We ran r²SCAN on orthorhombic Sc₆AlSi₂ [Immm] and found that its 3d orbital population per Sc atom (occupied states) is 1.8, its barycentre of the filled part of the Sc 3d band referenced to the Fermi energy is -1.38 eV, its 3p orbital population per Al atom (occupied states) is 2.8, its barycentre of the filled part of the Al 3p band referenced to the Fermi energy is -1.95 eV, its 3p orbital population per Si atom (occupied states) is 3.3 and its barycentre of the filled part of the Si 3p band referenced to the Fermi energy is -2.85 eV.
When Y5RhPd4 [P4/mmm] is calculated with r²SCAN, the first-neighbor distance r(Y–Rh) is 2.97 Å and the first-neighbor distance r(Y–Pd) is 3.02 Å.
When layered perovskite K₂SrTa₂O₇ is calculated with r²SCAN, the me* (∥ ab) is 0.31 m_0.
When monoclinic Ba₆PdN [C2/m] is calculated with r2SCAN+rVV10, the free-carrier plasma frequency is 1.60 eV, the rms Fermi velocity ⟨v_F²⟩^(1/2) is 2.60 ×10⁵ m/s, the ρ0λ product is 54.7 ×10⁻¹⁶ Ω m², the smallest principal plasma frequency is 1.32 eV, the maximum plasma frequency is 1.84 eV and the ρ0λ along the best axis is 41.7 ×10⁻¹⁶ Ω m².
We ran r²SCAN on orthorhombic Zn₅Ga [Cmmm] and found that its lightness (L*) is 93, its a* is 6, its b* coordinate in CIELAB colour space is 2 and its C* is 6.
When tetragonal ScIr₄ZnGa₂ [P4/mmm] is calculated with r²SCAN, the reflectance dip wavelength is 630 nm and the R at the reflectance dip is 44 %.
We ran r2SCAN+U on langasite Ba₃Fe₃NbSi₂O₁₄ and found that its hole effective mass mh* in the (001) plane is 5.6 m_0 and its c-axis hole effective mass is 5.5 m_0.
We ran r²SCAN on monoclinic Fe₂Ni₆Ge [C2/m] and found that its ΔEf is -0.11 eV/atom.
When CuV2Te4 [Pm] is calculated with r²SCAN, the electronic DOS at the Fermi energy is 0.44 per eV per atom.
When tetragonal CaTa₂Ru₃ [P4/mmm] is calculated with r²SCAN, the Im ε_inter at ħω = 0.5 eV is 49, the Im ε_inter at ħω = 0.75 eV is 39, the Im ε_inter at ħω = 1 eV is 37, the Im ε_inter at ħω = 1.25 eV is 32, the Im ε_inter at ħω = 1.5 eV is 27 and the Im ε_inter at ħω = 2 eV is 23.
When rhombohedral Ta₂V₁₁ [R3̄m] is calculated with r²SCAN, the on-site magnetic moment m_Ta is -0.05 Bohr magnetons.
When orthorhombic La₂PdAu [Amm2] is calculated with r²SCAN, the 5d orbital population per Au atom (occupied states) is 9.5 and the barycentre of the filled part of the Au 5d band referenced to the Fermi energy is -5.22 eV.
When rhombohedral Rb₂CaMnBr₆ [R3̄] is calculated with r2SCAN+U+rVV10, the first-neighbor distance r(Mn–Br) is 2.68 Å, the first-neighbor distance r(Ca–Br) is 2.84 Å and the first-neighbor distance r(Rb–Br) is 3.44 Å.
We ran r²SCAN on tetragonal Zr₂Ru₅GaSi₂ [P4/mbm] and found that its ρλ along the worst axis is 55.1 ×10⁻¹⁶ Ω m².
We ran r2SCAN+rVV10 shifted to the HSE06 gap on orthorhombic Pb₄TeSe₃ [Cmmm] and found that its computed energy difference ΔE (absorption onset minus band gap) is 0.51 eV, its energy at which direct absorption first reaches 10 per micrometre is 1.77 eV, its direct-transition absorption coefficient α(589 nm) is 28 per μm and its η_max of an ideal 0.5 μm thick solar cell (direct transitions only) is 13.5 %.
When monoclinic C₆H₁₆Br₄Cu₂N₂ [P2₁/c] is calculated with r2SCAN+rVV10, the electron effective mass along the b axis is 0.64 m_0, the conduction-band effective mass along the [101̄] axis is 0.65 m_0 and the electron m* at 24° relative to [101] is 1.2 m_0.